MoVN$_2$ [P4/mmm, No. 123], at 20 GPa by DFT (PBE) => ⟨v$_F$⟩ 4.676 10⁵ m/s
Ta$_2$MoVC$_4$ [R-3m, No. 166], +1.5% biaxial strain in the (0001) plane by DFT (PBEsol) => D(E) averaged from about 0.2 eV below to about 0.2 eV above E$_F$ 0.357 states/eV per atom, ΔE vs. the undeformed cell 8.801 meV per atom, mean in-plane stress (negative in compression) 9.291 GPa
CdZnO2 [P3m1], at 5 GPa by DFT (PBEsol) => average volume per atom 13 Å³/atom
SiGe [Pmma], -2% biaxial strain in the (010) plane by PET-OMAD-S (machine-learned potential) => ΔE vs. the undeformed cell 8.475 meV per atom, mean in-plane stress (negative in compression) -3.169 GPa
PbPS$_3$ [P2$_1$/c, No. 14] by mBJ => calculated direct gap E$_g$,dir 3.132 eV; vs lab value: band gap = 2.57 eV
Au3Ag3Sn2 [Pmm2] by revPBE => D(E) averaged from about 0.2 eV below to about 0.2 eV above E$_F$ 0.310 states/eV per atom
TaNbSe$_3$ [P2$_1$/m, No. 11], at 2 GPa by r²SCAN+rVV10 => D(E) averaged from about 0.2 eV below to about 0.2 eV above E$_F$ 0.393 states/eV per atom
CaZrFe$_4$ [F-43m, No. 216] by r2SCAN meta-GGA => net spin moment 1.1 Bohr magnetons per atom
TaSbBr, sheet by DFT (PBE) => frequency of the lowest Γ-point optical mode (negative values denote imaginary frequencies) 74.65 1/cm
Y$_3$InP$_4$ [Pm-3m, No. 221] by DFT-LDA => bulk modulus B$_0$ 93 GPa
MgZnO2 [R-3m], +0.75% biaxial strain in the (0001) plane by DFT (PBE) => out-of-plane strain ε$_⊥$ for the (0001) orientation -0.432 %
InGa$_2$N$_3$ [Cm, No. 8] by DFT (PBE) => hole effective mass m$_h$* harmonically averaged over directions 0.187 mₑ
Mn$_3$Fe$_2$Ni$_5$ [P4/mmm, No. 123] by DFT (PBEsol) => net spin moment 2.0 Bohr magnetons per atom
BaCa$_2$As$_2$ [P-3m1, No. 164] by DFT (PBE) => calculated band gap E$_g$ 1.4 eV
HfPI [P3m1, No. 156] by GW (G0W0 from LDA) => calculated direct gap E$_g$,dir 2.730 eV
AuScZr$_2$O$_6$ [Pmm2, No. 25] by GW (G0W0 from PBE) => calculated direct gap E$_g$,dir 3.027 eV